MS0 gives SnCd3STe3 [P3m1, No. 156] ((11-20) biaxial strain, ε = +1.6%) a strain-induced change in total energy of 1.912 meV atom⁻¹ and a mean in-plane stress σ∥ (positive = tensile) of 0.667 GPa.
PET-OMat-S (machine-learned potential) predicts that W2Ru5 [R-3m, No. 166] (+2.4% (0001) biaxial strain, out-of-plane dimension fixed) has a strain-induced change in total energy of 31.90 meV atom⁻¹ and a mean in-plane stress σ∥ (positive = tensile) of 13.74 GPa.
rev-vdW-DF2 predicts that RuO4 [C2/c, No. 15] ((001) biaxial strain, ε = -1%) has a strain-induced change in total energy of 0.507 meV atom⁻¹ and a mean in-plane stress σ∥ (positive = tensile) of -0.317 GPa.
r2SCAN gives Ge4SeTe3 [Cm, No. 8] ((001) biaxial strain, ε = -2.4%) a strain-induced change in total energy of 5.605 meV atom⁻¹ and a mean in-plane stress σ∥ (positive = tensile) of -1.278 GPa.
r2SCAN gives Ba2Bi2O7 [C2/m, No. 12] ((010) biaxial strain, ε = -3.6%) a strain-induced change in total energy of 9.987 meV atom⁻¹ and a mean in-plane stress σ∥ (positive = tensile) of -1.991 GPa.
r2SCAN gives K4TlInCl6 [C2/m, No. 12] ((010) biaxial strain, ε = +1%) a strain-induced change in total energy of 0.622 meV atom⁻¹ and a mean in-plane stress σ∥ (positive = tensile) of 0.309 GPa.
Stillinger-Weber (force field) predicts that Hg3SeTe2 [I-4m2] (+1.2% shear strain between [100] and [001]) has a strain-induced change in total energy of 0.271 meV atom⁻¹ and a shear stress τ of 0.228 GPa.
r2SCAN gives SrAg2SeTe [P3m1] (+3% biaxial strain in the (10-10) plane) a strain-induced change in total energy of 10.87 meV atom⁻¹ and a mean in-plane stress σ∥ (positive = tensile) of 2.082 GPa.